{"formula": "ZnCdSSe", "sg": "Cm", "xc": "r²SCAN", "static dielectric constant": 9.5}
{"formula": "ZnMg2Ba3", "sg": "P4/mmm", "xc": "PET-OMAD-S (machine-learned potential)", "elastic constant C44 [GPa]": 16.43, "Poisson's ratio (Hill average)": 0.234, "longitudinal speed of sound in a polycrystal [km/s]": 2.943, "transverse speed of sound in a polycrystal [km/s]": 1.733, "elastic Debye temperature [K]": 172.4}
{"formula": "Si4CGe3", "sg": "P-4m2", "xc": "HSE", "formation energy [eV/atom]": 0.27}
{"formula": "Ga5Mg", "sg": "R32", "xc": "GGA-PBEsol", "phonon-limited resistivity at 300 K [μΩ cm]": 17.4}
{"formula": "Sc2S2Te", "sg": "P-3m1", "xc": "LDA", "computed band gap [eV]": 0.65}
{"formula": "V2Ru", "sg": "P-3m1", "xc": "HSE", "density of states within about 0.2 eV of the Fermi level [states/eV per atom]": 0.318}
{"formula": "RhY2", "sg": "Fm-3m", "xc": "r²SCAN", "remark": "doubtful: this method may have relaxed the cell to another structure than the given one", "volume [Å³/atom]": 26.3}
{"formula": "AuCaBaSb", "sg": "F-43m", "xc": "PBEsol+D3", "hole mass (harmonic mean over directions) [m_e]": 0.244}